At the r2SCAN+rVV10 level, the reaction S-S + H2O → S-OH + H-S of one molecule with one S-S bond in a-GeS2 (at one 2.05 Å bond picked for a low product, with the attacked S bonded to 2 S, and the leaving S to 1 S and 1 Ge at an angle of 98° to the bond) (remark: barely checked against measurements; a learned potential made the glass; probably about 0.2 eV too low, to judge by coupled cluster on molecules) shows a reaction barrier measured from the free molecule and the empty glass of 1.83 eV and a barrier to reaction from the molecule's energetically most favourable state beside the bond of 2.25 eV.